DFT results

* wurtzite AlN [P6$_3$mc], germanium dopant on an aluminum site neighboring a titanium dopant on an aluminum site (Ge$_{Al}$–Ti$_{Al}$), charge +1, spin 1/2, about Cs symmetry, nucleus: N with 3 Al at 1.87 to 1.90 Å and 1 Ti at 1.95 Å, 1.95 Å from the atom with the most spin, mean of 2 alike: PBEsol on HSE06 geometries isotropic part of the nitrogen-14 hyperfine tensor -2.60 MHz, ¹⁴N dipolar HFCC A$_{dip}$ (A∥ = A$_{iso}$ + 2A_dip) 0.41 MHz, ¹⁴N NQCC -0.79 MHz, spin-up minus spin-down electron count in the atom's Voronoi cell 0.003 electrons
* BN [F$\bar{4}$3m], sulfur dopant on a nitrogen site neighboring the boron vacancy (S$_{N}$–V$_{B}$), charge +1, spin 1/2, about Cs symmetry, nucleus: N with 3 B at 1.53 to 1.55 Å, with the most spin, mean of 2 alike: hybrid DFT (HSE06) (remark: may be spin-contaminated) isotropic part of the nitrogen-14 hyperfine tensor 46.9 MHz, ¹⁴N dipolar HFCC A$_{dip}$ (A∥ = A$_{iso}$ + 2A_dip) 33.0 MHz, ¹⁴N NQCC 2.79 MHz, η$_{EFG}$ 0.04, spin-up minus spin-down electron count in the atom's Voronoi cell 0.604 electrons, s-projected spin magnetization within the atom's PAW sphere 0.024 electrons